When Sr$_3$C (strontium carbide) in Cmme (at p = 0.5 GPa) is calculated with DFT-PBEsol, the electronic DOS in a window of about ±0.2 eV centered on the Fermi energy is 1.087 states/eV per atom. When Ba$_2$Bi$_2$O$_5$ (barium bismuth oxide) in Ima2 (biaxially strained by -4.5% in the (001) plane) is calculated with hybrid DFT (HSE06), the calculated electronic band gap is 2.25 eV. When ScSe$_4$ (scandium selenide) in P4/mcc is calculated with DFT (r2SCAN), the single-crystal elastic constant C33 is 76.18 GPa, the single-crystal elastic constant C44 is 17.25 GPa, the Poisson's ratio (Hill) is 0.227, the isotropic aggregate V$_P$ is 3.982 km/s, the shear sound speed (polycrystalline) is 2.367 km/s and the θ$_D$ from elastic constants is 269.6 K. When the Y-Ru-Cd compound YRu$_2$Cd$_3$ in P6/mmm is calculated with DFT (r2SCAN), the single-crystal elastic constant C33 is 223.1 GPa, the single-crystal elastic constant C44 is 47.00 GPa, the Poisson's ratio (Hill) is 0.365, the isotropic aggregate V$_P$ is 4.279 km/s, the shear sound speed (polycrystalline) is 1.972 km/s and the θ$_D$ from elastic constants is 244.1 K.